Simulation summary

Calculations on AsNbO4 (I41/a) with SevenNet-0 (machine-learned potential) yield a lowest optical phonon at the zone centre (negative if imaginary) of -217.2 cm⁻¹.

Calculations on FeNi2Te4 (C2/m) with SevenNet-0 (machine-learned potential) yield a lowest optical phonon at the zone centre (negative if imaginary) of 43.76 cm⁻¹.

Calculations on AgZn2CoMg2 (No. 12) with r2SCAN meta-GGA yield a lowest optical phonon at the zone centre (negative if imaginary) of 70.18 cm⁻¹.

With DFT-LDA, we obtain for Ti3S3Se2Te (R3) (+3.6% uniaxial strain along [0001]) a lowest optical phonon at the zone centre (negative if imaginary) of 106.5 cm⁻¹.